Calculated properties

AlNi$_2$Ta (space group Fm$\bar{3}$m, No. 225), +1% equibiaxial strain in (001), other strain components zero by PET-MAD-S 1.6 (machine-learned potential) (remark: without LO-TO splitting) => maximum zone-center phonon frequency (no LO-TO splitting) 282 cm^-1
RbSiH2 (space group C2) by r2SCAN+SOC => mean atomic volume 24.2 Å³ per atom
AgRh (space group P$\bar{3}$m1, No. 164), fixed RhPd cell by hybrid DFT (HSE06) => computed bandgap 0.00 eV
NbPdWZr (space group Immm, No. 71) by DFT (PBEsol) (remark: without LO-TO splitting) => maximum zone-center phonon frequency (no LO-TO splitting) 250 cm^-1
BaMgTe$_2$ (space group R3m, No. 160) by DFT (PBEsol) => bulk elastic modulus 39 GPa
Cd4HgSe5 (space group I-4) by DFT (PBEsol) (remark: without LO-TO splitting) => maximum zone-center phonon frequency (no LO-TO splitting) 190 cm^-1
HfPtSi (space group P$\bar{6}$2m, No. 189) by DFT (PBEsol) => lowest Γ-point phonon frequency excluding acoustic modes (imaginary reported as negative) 62.54 cm^-1
MoP (space group P-6m2), +3% shear strain between [0001] and [11-20] by PBEsol+DMFT => highest long-lived on-site d-electron moment in the paramagnetic (PM) phase 0.077 μB, maximum instantaneous local moment of a d shell 1.716 μB, effective mass enhancement 1.089
Ag$_2$CdGeS$_2$Se$_2$ (space group C2, No. 5) by DFT (PBEsol) => elastic-constant Debye temperature T$_D$ 201.2 K
CaNSnY$_2$ (space group P4/mmm, No. 123) by DFT (LDA) => computed bandgap 0.00 eV
Au$_4$Ba$_2$Cd$_2$LiZn (space group C222, No. 21) by OFR2 (remark: doubtful) => electronic density of states near the Fermi level (within about 0.2 eV) 0.424 states/eV per atom
IrW$_7$ (space group Pm$\bar{3}$, No. 200) by DFT (LDA) (remark: doubtful) => electronic density of states near the Fermi level (within about 0.2 eV) 0.618 states/eV per atom
AlSeZr (space group P4/nmm, No. 129) by DFT (r2SCAN) (remark: without LO-TO splitting) => maximum zone-center phonon frequency (no LO-TO splitting) 382 cm^-1
CaSn$_2$Te$_3$ (space group P$\bar{3}$m1, No. 164) by DFT (PBEsol) => mean atomic volume 31.6 Å³ per atom
Na$_2$NbO$_4$Tl (space group I$\bar{4}$2m, No. 121), biaxially strained by -1% in the (001) plane by GAM => E(ε) − E(0) 0.403 meV per atom, mean in-plane stress (negative in compression) -0.378 GPa
BiNaO$_6$Sn$_2$ (space group Imm2, No. 44) by DFT (PBEsol) => electron band mass 0.92 m_0